Simulation summary

a 4-atom Ti cluster on bare MgO(100) (lowest form found, unreacted with the surface) was studied in PBEsol (remark: the same calculation in r2SCAN+rVV10 missed its lab check), where its energy released per atom when isolated adatoms aggregate into the cluster (positive if exothermic) equals 1.79 eV, its energy cost of splitting off one atom as an isolated adatom equals 3.03 eV, its formation energy per atom relative to the bulk metal equals 2.11 eV, its E_b/n relative to isolated gas-phase atoms (positive = bound) equals 3.72 eV and its energy to split into supported clusters of 2 and 2 atoms equals 3.00 eV.